Compound  Symmetry  Case  Functional  Result
cubic Zr4N  Pm-3m, #221  neutral N vacancy, periodic cell with 40 atoms  r²SCAN  near-Fermi-level density of states (DOS, window half-width ≈ 0.4 eV) 0.852 states/eV per atom
trigonal Mg3Y3Rh2Zn  P31m, #157  Lu substituting for Y, 1-in-9 replacement  r²SCAN  substitutional energy 0.05 eV
chalcopyrite ZnSnP2  I-42d, #122  Co substituting for Sn, 1-in-8 replacement  MGGAC  total spin moment m_s of the cell 1.014 μB; highest spin magnetic moment among all atomic sites 1.499 μB
tetragonal Ta8Rh (110)  I4/mmm, #139  film thickness 13.6 Å  r2SCAN+SOC  theoretical bandgap 0.00 eV